First-principles data

At the CAM-B3LYP level, ZrHf2Se6 [#148] shows a theoretical bandgap of 3.7 eV.
According to rMS-RPBEl, PtLaGe2 [#63] (uniaxial [010] strain of +3.6%) has a theoretical bandgap of 0.0 eV.
According to rev-vdW-DF2, Sn3ZrS8 [#156] has a theoretical bandgap of 0.9 eV.
According to MS2, D019 WIr3 [P63/mmc] (-0.8% biaxial strain in the (11-20) plane) has a theoretical bandgap of 0.0 eV.
According to HSE12+SOC, CsCl-type LaMg has a theoretical bandgap of 0.0 eV. In the lab, LaMg (Pm-3m) shows a band gap of 0 eV (a metal, no gap).
According to HSE06, ordered Cs2Tl2Te2Se0.5S0.5 [#2] (-2.25% (001) biaxial strain, out-of-plane dimension fixed) has a theoretical bandgap of 0.0 eV.
According to PBEsol+DMFT, Co3Ir [#12] has a theoretical bandgap of 0.0 eV.
At the LDA level, AlNb4GeC2 [#187] shows a theoretical bandgap of 0.0 eV.